DFT results

At the DD-RSH-CAM level, Sc on Al's site in MgAl2O4 spinel (Fd-3m) (remark: less sure for a partly filled d or f shell; the host's gap may be too wide) shows a transition level above valence band (0/-1) of 8.86 eV and a transition level below conduction band (0/-1) of 0.38 eV.
At the HSE06 level, an I-on-Sb substitution in GaSb-I (remark: an unsure finite-size correction; spin-orbit coupling matters here, and is left out) shows a transition level above valence band (+2/0) of 0.79 eV and a transition level below conduction band (+2/0) of 0.09 eV.